Computed values

When InGaZnO4 (R3m) with Se on 6.25% of the O sites (3.1×10²¹ cm⁻³) (crystal with Ga and Zn in separate layers, periodic array of neutral dopants, site beside 1 Ga and 3 Zn, at the undoped r2SCAN lattice, site symmetry 3m, no spin-orbit coupling) is calculated with TASK on r²SCAN geometries (remark: not checked against measurements; another form is close in energy, and other methods may prefer it), the impurity scattering potential for electrons (rms matrix element times cell volume) at q = 1.12 Å⁻¹ and 2.69 eV from the conduction band edge is 69 eV Å³.

We ran LAK on r²SCAN geometries on β-Ga₂O₃ (C2/m) with substitutional Sn_Ga at a concentration of 1.6×10²¹ cm⁻³ (4.17% of Ga sites) (periodic neutral impurity centers of C1h symmetry, 6 O in the first coordination shell, pristine r2SCAN lattice vectors, non-SOC calculation) (remark: not checked against measurements) and found that its impurity scattering potential for electrons (rms matrix element times cell volume) at q = 0.67 Å⁻¹ and 1.21 eV from the conduction band edge is 69 eV Å³.

We ran r2SCAN on Si (Fd-3m) with Bi on 3.12% of the Si sites (1.5×10²¹ cm⁻³) (periodic array of neutral dopants, at the undoped r2SCAN lattice, no spin-orbit coupling) (remark: not checked against measurements) and found that its impurity scattering potential for electrons (rms matrix element times cell volume) at q = 1.15 Å⁻¹ and 0.13 eV from the conduction band edge is 58 eV Å³.

We ran r2SCAN on SnO2 (P42/mnm) with Ge on 6.25% of the Sn sites (1.7×10²¹ cm⁻³) (periodic array of neutral dopants, at the undoped r2SCAN lattice, no spin-orbit coupling) (remark: not checked against measurements) and found that its impurity scattering potential for electrons (rms matrix element times cell volume) at q = 0.82 Å⁻¹ and 1.90 eV from the conduction band edge is 9 eV Å³.

We ran r2SCAN on Sr-doped ZnO (P63mc, 2.78% of Zn sites substituted, 1.2×10²¹ cm⁻³) (periodically repeated neutral dopants, lattice constants fixed at the undoped r2SCAN values, no SOC) (remark: not checked against measurements) and found that its impurity scattering potential for electrons (rms matrix element times cell volume) at q = 0.60 Å⁻¹ and 1.05 eV from the conduction band edge is 53 eV Å³.

When rhombohedral InGaZnO₄ (R3m) with Zr substituting for 25% of the Zn (3.1×10²¹ dopants per cm³) (crystalline, Ga and Zn in distinct layers, ordered neutral dopants, lattice constants fixed at pristine r2SCAN values, SOC neglected) is calculated with LAK on r²SCAN geometries (remark: not checked against measurements), the impurity scattering potential for electrons (rms matrix element times cell volume) at q = 1.12 Å⁻¹ and 2.69 eV from the conduction band edge is 22 eV Å³.

When R3m-structured InGaZnO₄ with 7.7×10²⁰ Lu atoms per cubic centimeter in place of 6.25% of its Zn atoms (crystalline, Ga and Zn in distinct layers, ordered neutral dopants, lattice constants fixed at pristine r2SCAN values, SOC neglected) is calculated with LAK on r²SCAN geometries (remark: not checked against measurements), the impurity scattering potential for electrons (rms matrix element times cell volume) at q = 0.60 Å⁻¹ and 1.09 eV from the conduction band edge is 8 eV Å³.

When rhombohedral InGaZnO₄ (R3m) with Y substituting for 25% of the In (3.1×10²¹ dopants per cm³) (crystalline, Ga and Zn in distinct layers, ordered neutral dopants, lattice constants fixed at pristine r2SCAN values, SOC neglected) is calculated with r2SCAN (remark: not checked against measurements), the impurity scattering potential for electrons (rms matrix element times cell volume) at q = 1.12 Å⁻¹ and 2.69 eV from the conduction band edge is 14 eV Å³.

When GaAs (space group F-43m) doped with Al to 1.4×10²¹ cm⁻³ (6.25% substitution of Ga) (periodically repeated neutral dopants, lattice constants fixed at the undoped r2SCAN values, no SOC) is calculated with LAK on r²SCAN geometries (remark: not checked against measurements), the impurity scattering potential for electrons (rms matrix element times cell volume) at q = 1.11 Å⁻¹ and 0.41 eV from the conduction band edge is 34 eV Å³.

When P63mc 4H-SiC with 0.781% substitution of Si by Sb (3.8×10²⁰ cm⁻³) (dopants: neutral and periodic, site: hexagonal, neighbors: 4 C, lattice: undoped r2SCAN, site symmetry: 3m, SOC: off) is calculated with r2SCAN (remark: not checked against measurements; another form is close in energy, and other methods may prefer it), the impurity scattering potential for electrons (rms matrix element times cell volume) at q = 1.18 Å⁻¹ and 0.00 eV from the conduction band edge is 6 eV Å³.

We ran LAK on r²SCAN geometries on 3C-SiC (F-43m) with Bi on 0.926% of the C sites (4.5×10²⁰ cm⁻³) (periodic array of neutral dopants, at the undoped r2SCAN lattice, no spin-orbit coupling) (remark: not checked against measurements) and found that its impurity scattering potential for electrons (rms matrix element times cell volume) at q = 1.44 Å⁻¹ and 0.00 eV from the conduction band edge is 240 eV Å³.

When F-43m InP containing 3.1×10²⁰ cm⁻³ of S_P defects (1.56% of P sites) (periodic dopant array, charge state q = 0, cell fixed to the undoped r2SCAN+rVV10 lattice, no SOC) is calculated with r2SCAN (remark: not checked against measurements), the impurity scattering potential for electrons (rms matrix element times cell volume) at q = 0.93 Å⁻¹ and 0.88 eV from the conduction band edge is 130 eV Å³.

When P63mc 4H-SiC with 1.56% substitution of C by Sb (7.6×10²⁰ cm⁻³) (dopants: neutral and periodic, site: hexagonal, neighbors: 4 Si, lattice: undoped r2SCAN, site symmetry: 3m, SOC: off) is calculated with TASK on r²SCAN geometries (remark: not checked against measurements; another form is close in energy, and other methods may prefer it), the impurity scattering potential for electrons (rms matrix element times cell volume) at q = 1.18 Å⁻¹ and 0.00 eV from the conduction band edge is 180 eV Å³.

We ran LAK on r²SCAN geometries on N-doped 4H-SiC (P6₃mc, 1.0×10²¹ cm⁻³, 2.08% of Si sites substituted) (dopants: neutral and periodic, site: hexagonal, neighbors: 4 C, lattice: undoped r2SCAN, site symmetry: 3m, SOC: off) (remark: not checked against measurements; another form is close in energy, and other methods may prefer it) and found that its impurity scattering potential for electrons (rms matrix element times cell volume) at q = 1.18 Å⁻¹ and 0.00 eV from the conduction band edge is 38 eV Å³.

When P-doped 4H-SiC (P6₃mc, 1.3×10²¹ cm⁻³, 2.78% of C sites substituted) (dopants: neutral and periodic, site: hexagonal, neighbors: 4 Si, lattice: undoped r2SCAN, site symmetry: 3m, SOC: off) is calculated with LAK on r²SCAN geometries (remark: not checked against measurements; another form is close in energy, and other methods may prefer it), the impurity scattering potential for electrons (rms matrix element times cell volume) at q = 0.79 Å⁻¹ and 0.40 eV from the conduction band edge is 56 eV Å³.

We ran LAK on r²SCAN geometries on InGaZnO4 (R3m) with Ce on 11.1% of the Ga sites (1.4×10²¹ cm⁻³) (crystal with Ga and Zn in separate layers, periodic array of neutral dopants, at the undoped r2SCAN lattice, no spin-orbit coupling) (remark: not checked against measurements; dopant states pin the Fermi level, so the carrier count is an estimate) and found that its impurity scattering potential for electrons (rms matrix element times cell volume) at q = 0.73 Å⁻¹ and 1.51 eV from the conduction band edge is 77 eV Å³.